DFT results

KBaHgS2F (Pmmn) by r²SCAN+rVV10 → K0 46 GPa
Li2NiHfO4 (P4122) by r²SCAN+U → K0 128 GPa